Formula	Space group	System	Theory	E_strained − E_unstrained [meV per atom]	Average of the two in-plane principal stresses (tension taken as positive) [GPa]
hexagonal WSSe	P-6m2	(0001)-plane biaxial strain: -1%	SevenNet-0+D3(BJ) (machine-learned potential)	2.946	-2.539